PtHf$_{3}$Se$_{8}$ in #164 (-1.6% biaxial strain in the (0001) plane) was studied in r2SCAN+D3(BJ) (remark: without LO-TO splitting), where its top zone-centre optical mode equals 243 cm⁻¹.
Within DFT-PBEsol, Mo$_{2}$BP in #194 (remark: without LO-TO splitting) is found to have a top zone-centre optical mode of 630 cm⁻¹.
Sn$_{2}$Hf in #140 was studied in DFT-r2SCAN, where its minimum optical phonon frequency ω$_{min}$ at the Γ point (imaginary modes negative) equals 58.64 cm⁻¹.
Zn4Sn3GeN8 in P1 (at 15 GPa) was studied in PET-OMat-S+D3(BJ) (machine-learned potential), where its minimum optical phonon frequency ω$_{min}$ at the Γ point (imaginary modes negative) equals 89.61 cm⁻¹.
Pd$_{4}$PtNb in #10 was studied in AM05, where its average DOS within approximately ±0.4 eV of the Fermi level equals 0.720 states/eV per atom.
Within vdW-DF-C09, Sc$_{3}$Se$_{2}$S$_{2}$ in #12 is found to have an average DOS within approximately ±0.2 eV of the Fermi level of 0.295 states/eV per atom.
Within SevenNet-0 (machine-learned potential), SnN in #189 is found to have a minimum optical phonon frequency ω$_{min}$ at the Γ point (imaginary modes negative) of 77.24 cm⁻¹.
Within AM05, LiO in P42/mnm is found to have a minimum optical phonon frequency ω$_{min}$ at the Γ point (imaginary modes negative) of 99.04 cm⁻¹.
GaIrRuV in #216 (at 4.5 GPa) was studied in DFT-r2SCAN, where its total magnetic moment per atom equals 0.25 μB/atom.
Within PBEsol+U, Ir$_{2}$Ti$_{2}$Ba in #139 is found to have an average DOS within approximately ±0.2 eV of the Fermi level of 1.021 states/eV per atom.
BiCaS$_{3}$ in #12 was studied in DFT (LDA), where its electron band mass equals 0.48 m_0.
Within DFT-r2SCAN, InRu$_{2}$Zr in #225 is found to have a ρ$_{calc}$ of 10.10 g/cm3, a ⟨d$_{NN}$⟩ of 2.793 Å, an a of 6.450 Å and an average distance from the Zr site to its 8 nearest neighbors of 2.793 Å.